AgAuB2O4 in C2; MACE-MPA-0+D3(BJ) (machine-learned potential); V/N 12.9 Å³ per atom
CaScPt2Al in I-4m2; r²SCAN; V/N 20.4 Å³ per atom
CaGa₂Sn in Pnma; r²SCAN+D3(BJ); V/N 23.1 Å³ per atom
NbW₃ in Immm; r²SCAN; V/N 16.3 Å³ per atom
FePd₂Cu in P4/mmm; SevenNet-0 (machine-learned potential) (remark: doubtful: it relaxed to a cell whose proportions differ from the given one's by over 8%); V/N 13.9 Å³ per atom
NiCu4Ag2Zn in P4/mmm; PBEsol; V/N 12.8 Å³ per atom
KScTi₂O₆ in C2/c; MACE-MPA-0 (machine-learned potential); V/N 16.2 Å³ per atom
Ti6AlSnC2 in Fm-3m; r²SCAN; V/N 14.8 Å³ per atom